{"compound": "Lu2O7Sn2", "space_group": "P41212", "method": "r2SCAN, without spin-orbit coupling, over all directions", "mean electron mass [m_e]": 0.40}
{"compound": "F3N", "space_group": "R3m", "system": "(31-42) facet", "method": "r2SCAN+rVV10", "surface energy [J/m2]": 0.08}
{"compound": "Ge3LaO9Sr2", "space_group": "P-3m1", "method": "r2SCAN+rVV10", "shear modulus [GPa]": 115, "Young's modulus [GPa]": 286}
{"compound": "IrNi3Zn4", "space_group": "P4/mmm", "method": "DFT (r2SCAN)", "phonon-limited resistivity at 300 K [μΩ cm]": 9.5}
{"compound": "AlCu2Zn", "space_group": "P3m1", "method": "DFT (PBEsol)", "energy of formation [eV/atom]": -0.08}
{"compound": "BrFOTi", "space_group": "Cmcm", "method": "hybrid DFT (HSE06)", "calculated band gap [eV]": 2.30}
{"compound": "PtZn4", "space_group": "I4/m", "system": "(121) surface", "method": "DFT (r2SCAN)", "work function [eV]": 4.67}
{"compound": "Cu6MgZn5", "space_group": "P-3m1", "method": "first-order quasi-harmonic phonons in HSE06 (with r2SCAN's k-mesh correction)", "share of the positive part of the expansion at 300 K that modes with a negative Grüneisen parameter cancel, by HSE06 [%]": 0.00}
{"compound": "Cl2NiPtS2", "space_group": "P2/m", "method": "r2SCAN+rVV10", "shear modulus [GPa]": 20, "Young's modulus [GPa]": 50}
{"compound": "InGa3N4", "space_group": "P-4m2", "method": "DFT (r2SCAN)", "energy of formation [eV/atom]": -0.46}
{"compound": "BeRuNOF5", "space_group": "P-1", "method": "optB86b-vdW", "energy of formation [eV/atom]": -1.99}
{"compound": "CrNi2O8W", "space_group": "Pmmn", "method": "DFT (r2SCAN)", "density [g/cm³]": 5.57, "energy above competing phases [meV/atom]": 35, "cohesive energy [eV/atom]": 5.41}
{"compound": "YRhTeO6", "space_group": "P312", "system": "temperature: 300", "method": "Boltzmann equation in PET-MAD, on a structure that the potential relaxed and DFT didn't", "mean lattice thermal conductivity at 300 K by the Boltzmann equation in a learned potential [W/(m K)]": 12.62, "lattice thermal conductivity in its best direction at 300 K by the Boltzmann equation in a learned potential [W/(m K)]": 14.35, "lattice thermal conductivity in its worst direction at 300 K by the Boltzmann equation in a learned potential [W/(m K)]": 9.16, "ratio of the best direction's lattice thermal conductivity to the worst's at 300 K by the Boltzmann equation in a learned potential": 1.57, "mean lattice thermal conductivity with one isotope of each element at 300 K by the Boltzmann equation in a learned potential [W/(m K)]": 12.73, "mean width of the phonons, as a share of their frequency, at 300 K by the Boltzmann equation in a learned potential [%]": 0.77}
{"compound": "InMn", "space_group": "P4/mmm", "system": "(201) facet", "method": "DFT (r2SCAN)", "work function [eV]": 4.07}
{"compound": "Al3BiLa2O9", "space_group": "Cc", "method": "a learned potential, harmonic, on a structure that the potential relaxed and DFT didn't", "lowest optical phonon at Γ (negative if imaginary) by a learned potential [cm⁻¹]": -16, "highest phonon at Γ without the LO shift by a learned potential [cm⁻¹]": 784, "lowest phonon among the waves that double the cell (negative if imaginary) by a learned potential [cm⁻¹]": 44, "top of the phonon spectrum by a learned potential [cm⁻¹]": 786}
{"compound": "CsNdO2", "space_group": "P63/mmc", "system": "carriers: electrons", "method": "a thermal average over PBEsol's bands (fitted to HSE06's)", "electrons' conductivity mass on HSE06's bands [mₑ]": 0.518}